Calculated properties

[r²SCAN] rhombohedral ordered Ga₀.₂Al₀.₈As₀.₆P₀.₄ [R3m]: crystal density = 3.524 g/cc, mean nearest-neighbor separation = 2.403 Å, unit-cell parameter a = 3.955 Å, lattice parameter c = 48.45 Å, average nearest-neighbor distance at the 4-coordinate P site = 2.396 Å